DFT results

r²SCAN+rVV10 predicts that NaAgGaCl5 (C2/c) has a number of electrons in occupied 4d states per Ag atom of 9.9, a centroid of the occupied Ag 4d PDOS (E_VBM = 0) of -1.38 eV, a number of electrons in occupied 4s states per Ga atom of 0.9, a centroid of the occupied Ga 4s PDOS (E_VBM = 0) of -8.65 eV, a number of electrons in occupied 4p states per Ga atom of 1.5 and a number of electrons in occupied 3p states per Cl atom of 5.5.

r2SCAN predicts that rhombohedral Ca2 Mg4 Zn1 (R-3m, #166) has a number of electrons in occupied 3d states per Zn atom of 10 and a normalized first moment of the occupied Zn 3d projected density of states about E_F of -7.23 eV.

r2SCAN predicts that monoclinic Cu2 Pd4 Pt5 (C2/m, #12) has a number of electrons in occupied 4d states per Pd atom of 9.3, a normalized first moment of the occupied Pd 4d projected density of states about E_F of -2.74 eV, a number of electrons in occupied 5d states per Pt atom of 9.0, a normalized first moment of the occupied Pt 5d projected density of states about E_F of -3.22 eV, a number of electrons in occupied 3d states per Cu atom of 9.8 and a normalized first moment of the occupied Cu 3d projected density of states about E_F of -2.11 eV.

r2SCAN gives cubic Ga1 Ni1 Pd1 Zn1 (F-43m, #216) a number of electrons in occupied 3d states per Ni atom of 9.0, a normalized first moment of the occupied Ni 3d projected density of states about E_F of -1.76 eV, a number of electrons in occupied 4d states per Pd atom of 9.4, a normalized first moment of the occupied Pd 4d projected density of states about E_F of -3.91 eV, a number of electrons in occupied 3d states per Zn atom of 10 and a normalized first moment of the occupied Zn 3d projected density of states about E_F of -7.70 eV.

r2SCAN predicts that tetragonal O7 Pr4 Se3 Si2 (I4_1/amd, #141) has a number of electrons in occupied 4p states per Se atom of 4.7 and a centroid of the occupied Se 4p PDOS (E_VBM = 0) of -1.55 eV.

r2SCAN predicts that trigonal Ga1 Ni6 Zr2 (P-3m1, #164) has a number of electrons in occupied 4d states per Zr atom of 3.1, a normalized first moment of the occupied Zr 4d projected density of states about E_F of -2.72 eV, a number of electrons in occupied 3d states per Ni atom of 8.8, a normalized first moment of the occupied Ni 3d projected density of states about E_F of -2.12 eV, a number of electrons in occupied 4s states per Ga atom of 1.2 and a normalized first moment of the occupied Ga 4s projected density of states about E_F of -7.73 eV.

r²SCAN+U predicts that Pb8Fe3F24 (P-1) has a number of electrons in occupied 2p states per F atom of 5.6 and a centroid of the occupied F 2p PDOS (E_VBM = 0) of -5.00 eV.

r2SCAN gives Ti5FeZn4 (P4/mmm) a number of electrons in occupied 3d states per Ti atom of 3.1, a normalized first moment of the occupied Ti 3d projected density of states about E_F of -1.65 eV, a number of electrons in occupied 3d states per Fe atom of 6.9, a normalized first moment of the occupied Fe 3d projected density of states about E_F of -2.14 eV, a number of electrons in occupied 3d states per Zn atom of 9.9 and a normalized first moment of the occupied Zn 3d projected density of states about E_F of -7.32 eV.